Calculated properties

## C4 Co4 Lu3 Y1 [No. 121]
HSE06 hybrid DFT results
remark: doubtful
energy relative to the composition-weighted average of YCoC and LuCoC in their P42/mmc forms: 1.241 meV per atom